Computed values

crystal & space group & system & theory & result \\
\hline
H$_{30}$Si$_{14}$C$_6$O$_{25}$ & R$\bar{3}$ & - & r2SCAN+rVV10 & energy above competing phases 26 meV/atom \\
PbMgKCs & P4/nmm & - & r2SCAN & formation energy -0.20 eV per atom \\
thiospinel CoNi$_2$S$_4$ & - & - & PBEsol+DMFT at 600 K with a fixed double counting & magnetic ions' share of the states at the poorer edge of the gap by DMFT, taken as 0 if there is no gap or a wide band sets it 0.0 % \\
ScCo5 & F-43m & - & r2SCAN & magnetic moment 1.31 μB per atom \\
CrK$_4$Se$_2$Cl$_3$ & R$\bar{3}$m & compare: mixture & RPBE & volume in RPBE 29.85 Å³ per atom; formation energy in RPBE -1.427 eV per atom; largest moment on an atom in RPBE 3.19 μB \\
Cd$_2$CO$_6$Se & P2$_1$/m & - & r2SCAN & volume 12.8 Å³ per atom \\
AuRbCO$_3$ & Fmmm & - & HSE06+D3 & volume 16.3 Å³ per atom \\
ScFeCo & Cmcm & - & PBE & volume 14.0 Å³ per atom \\